crystal & symmetry & method & bulk modulus [GPa] \\
\hline
CaPd$_8$Sn$_4$Sr & I422 & SevenNet-0 (machine-learned potential) & 107 \\